Calculated properties

compound; symmetry; system; functional; remark; enthalpy relative to the R-3m structure [meV/atom]
Mg3ZnS4; #221; at 6 GPa; r2SCAN+D4; doubtful: it includes the strain energy of another functional's geometry; -1.53
GaAlN2; #156; at 12 GPa; PBEsol; -; -140.9